- CaCuAuSn$_{2}$ [P2/c, #13], superlattice with a 2 + 2 repeat: DFT-r2SCAN volume 22.8 Å³ per atom